{"compound": "reaction dmpd* + O* → CH3C(CH2)CC(CH2)CH3* + OH* on Ru(10-11)", "system": "dmpd: 2,4-dimethylpentadienyl", "method": "harmonic transition-state theory on rev-vdW-DF2", "remark": "this method missed its lab check on barriers", "log10(kf/s⁻¹) at 200 °C, per site at unit coverages": -0.3, "log10(kf/s⁻¹) at 300 °C, per site at unit coverages": 2.1, "log10(kf/s⁻¹) at 400 °C, per site at unit coverages": 3.8, "log10 kb (s⁻¹ per site, unit coverages) at 300 °C": 2.9}
{"compound": "the reaction CH3CH2C(O)CCHC* + O* → CH3CHC(O)CCHC* + OH* on Mo(110)", "method": "harmonic transition-state theory on r²SCAN+rVV10//rev-vdW-DF2", "remark": "the same calculation in rev-vdW-DF2 missed its lab check on barriers", "log10(kf/s⁻¹) at 200 °C, per site at unit coverages": -1.5, "log10(kf/s⁻¹) at 300 °C, per site at unit coverages": 1.0, "log10(kf/s⁻¹) at 400 °C, per site at unit coverages": 2.7, "log10 kb (s⁻¹ per site, unit coverages) at 300 °C": 9.4}
{"compound": "RhCl(CO)* → RhCl* + CO* on Rh(111)", "method": "harmonic transition-state theory on r²SCAN+rVV10//rev-vdW-DF2", "remark": "the same calculation in rev-vdW-DF2 missed its lab check on barriers; an earlier saddle may be higher; the slab's lower magnetic state isn't used", "base-10 logarithm of the forward reaction rate constant in s⁻¹ at 200 °C": 7.3, "base-10 logarithm of the forward reaction rate constant in s⁻¹ at 300 °C": 8.3, "base-10 logarithm of the forward reaction rate constant in s⁻¹ at 400 °C": 8.9, "log10 kb (s⁻¹ per site, unit coverages) at 300 °C": 12.4}
{"compound": "decomposition of adsorbed acetylacetonate to CH₃C(O)CC(CH₃)O* and H* over Ir(111)", "system": "acac: acetylacetonate", "method": "harmonic transition-state theory on optB88-vdW//rev-vdW-DF2", "remark": "the same calculation in rev-vdW-DF2 missed its lab check on barriers", "base-10 logarithm of the forward reaction rate constant in s⁻¹ at 200 °C": 9.2, "base-10 logarithm of the forward reaction rate constant in s⁻¹ at 300 °C": 10.0, "base-10 logarithm of the forward reaction rate constant in s⁻¹ at 400 °C": 10.6, "log10 kb (s⁻¹ per site, unit coverages) at 300 °C": 5.1}